First-principles data

| compound | space group | case | functional | remark | result | measured |
|---|---|---|---|---|---|---|
| LuBiO4 | P21/c | - | r2SCAN-L | - | conduction-band effective mass 0.35 m0 | - |
| Cu4PdSn | C2, #5 | - | MACE-MPA-0 (machine-learned potential) | without LO-TO splitting | maximum zone-center phonon frequency (no LO-TO splitting) 217 cm-1 | - |
| C6H4S4 | P2_1/c, #14 | at 1.5 gigapascals | PBEsol+D3(BJ) | doubtful | conduction-band effective mass 1.21 m0 | - |
| Ta7Mo | R-3m, #166 | +3.6% axial strain in the [1-100] direction | DFT (r2SCAN) | - | mean lateral strain ε_lat -1.241 % | - |
| CsKTeSe | P3m1, #156 | - | DFT (r2SCAN) | - | cell volume per atom 44.8 Å³/atom | - |
| chalcopyrite silver aluminum selenide | - | (001) biaxial strain, ε∥ = +1%, ε⊥ = 0 | DFT (r2SCAN) | - | strain energy 1.888 meV/atom; mean in-plane stress σ∥ (positive = tensile) 1.239 GPa | - |
| Ti5Mo4Al | P4/mmm, #123 | - | r2SCAN+rVV10 | - | density of states within about 0.2 eV of the Fermi energy 1.289 states/eV per atom | - |
| molybdenum mononitride | Pnma, #62 | - | SevenNet-0 (machine-learned potential) | - | bulk modulus B0 345 GPa | MoN (δ, hexagonal): bulk modulus 345 GPa |